## Zr3Ni4Ge4 (space group Immm)
r²SCAN results
nearest neighbours (Ni–Ge): 2.39 Å
nearest neighbours (Zr–Ge): 2.76 Å
nearest neighbours (Zr–Ni): 2.83 Å

## manganese chromium titanium selenide MnCr2TiSe6 (space group R3, rhombohedral)
r²SCAN results
nearest neighbours (Ti–Se): 2.53 Å
nearest neighbours (Cr–Se): 2.54 Å
nearest neighbours (Mn–Se): 2.58 Å

## copper palladium fluoride Cu2PdF8 (space group C2/m, monoclinic)
r2SCAN+U+rVV10 results
nearest neighbours (Cu–F): 1.85 Å
nearest neighbours (Pd–F): 1.92 Å

## NpSe2I12 (space group R-3m, rhombohedral)
r2SCAN+rVV10 results
nearest neighbours (Se–I): 2.61 Å
nearest neighbours (Np–I): 3.01 Å

## strontium rhodium arsenide Sr2RhAs (space group P2_1/m, monoclinic)
r2SCAN+rVV10 results
nearest neighbours (Rh–As): 2.47 Å
nearest neighbours (Sr–Rh): 2.91 Å

## indium tin sulfide In2Sn2S3 (space group C2/c, monoclinic)
r2SCAN+rVV10 results
nearest neighbours (Sn–S): 2.62 Å
nearest neighbours (In–S): 2.69 Å

## YBr2Cl (space group C2/m)
r2SCAN+rVV10 results
nearest neighbours (Y–Cl): 2.64 Å
nearest neighbours (Y–Br): 2.79 Å

## PrCuSn2 (space group Cmcm)
r²SCAN results
nearest neighbours (Cu–Sn): 2.49 Å
nearest neighbours (Pr–Sn): 3.39 Å

## intermetallic LaInSn6 (space group P4/mmm, tetragonal)
r²SCAN results
nearest neighbours (In–Sn): 3.35 Å
nearest neighbours (La–Sn): 3.35 Å
nearest neighbours (Sn–Sn): 3.35 Å

## platinum hafnium germanide Pt2HfGe (space group Cmcm, orthorhombic)
r²SCAN results
nearest neighbours (Pt–Ge): 2.49 Å
nearest neighbours (Hf–Ge): 2.83 Å

## Bi3O4Cl (space group P4/mmm, tetragonal)
r²SCAN results
nearest neighbours (Bi–O): 2.24 Å
nearest neighbours (Bi–Cl): 3.41 Å

## LaRh3C (space group Pm-3m)
r²SCAN results
nearest neighbours (Rh–C): 2.12 Å
nearest neighbours (La–Rh): 2.99 Å

## rubidium indium vanadium oxide Rb3InV2O8 (space group P-3m1, trigonal)
r²SCAN results
nearest neighbours (V–O): 1.65 Å
nearest neighbours (In–O): 2.16 Å
nearest neighbours (Rb–O): 2.74 Å

## lithium europium ruthenium oxide LiEu2RuO6 (space group P2_1/c, monoclinic)
r²SCAN results
nearest neighbours (Ru–O): 1.94 Å
nearest neighbours (Li–O): 2.00 Å
nearest neighbours (Eu–O): 2.30 Å

## TaNb3Ga2C2 (space group P3m1)
r²SCAN results
nearest neighbours (Ta–C): 2.17 Å
nearest neighbours (Nb–C): 2.18 Å
nearest neighbours (Nb–Ga): 2.82 Å
nearest neighbours (Ta–Ga): 2.82 Å

## calcium yttrium copper silicide CaYCu4Si4 (space group P4/mmm, tetragonal)
r²SCAN results
nearest neighbours (Si–Si): 2.34 Å
nearest neighbours (Cu–Si): 2.38 Å
nearest neighbours (Y–Si): 3.05 Å
nearest neighbours (Ca–Si): 3.06 Å

## zinc manganese oxide Zn3Mn2O7 (space group Cmc2_1, orthorhombic)
r2SCAN+U results
nearest neighbours (Mn–O): 1.88 Å
nearest neighbours (Zn–O): 1.98 Å

## zirconium nickel germanide Zr4NiGe (space group P4/mcc, tetragonal)
r²SCAN results
nearest neighbours (Ge–Ge): 2.69 Å
nearest neighbours (Ni–Ni): 2.69 Å
nearest neighbours (Zr–Ni): 2.76 Å

## (NH4)2Co[B6O7(OH)6]2·4H2O (space group P-1, triclinic)
r2SCAN+U+rVV10 results
nearest neighbours (H–O): 0.97 Å
nearest neighbours (N–H): 1.03 Å
nearest neighbours (B–O): 1.36 Å
nearest neighbours (Co–O): 2.08 Å

## MoSeBr (space group F-43m, cubic)
r²SCAN results
nearest neighbours (Mo–Se): 2.45 Å
nearest neighbours (Mo–Br): 2.82 Å

## Cs3Cu2Cl5 (space group Pnma)
r2SCAN+rVV10 results
nearest neighbours (Cu–Cl): 2.21 Å
nearest neighbours (Cs–Cl): 3.34 Å

## TlPO2F2 (space group Cmcm, orthorhombic)
r2SCAN+rVV10 results
nearest neighbours (P–O): 1.48 Å
nearest neighbours (P–F): 1.57 Å
nearest neighbours (Tl–O): 2.87 Å

## Sc8Ge3SiTe4 (space group R-3m)
r²SCAN results
nearest neighbours (Sc–Ge): 2.73 Å
nearest neighbours (Sc–Si): 2.73 Å
nearest neighbours (Sc–Te): 2.99 Å

## C16H11MnN4O3 (space group P-1, triclinic)
r2SCAN+rVV10 results
nearest neighbours (N–H): 1.01 Å
nearest neighbours (C–H): 1.08 Å
nearest neighbours (C–O): 1.15 Å
nearest neighbours (N–N): 1.30 Å
nearest neighbours (C–N): 1.35 Å
nearest neighbours (C–C): 1.38 Å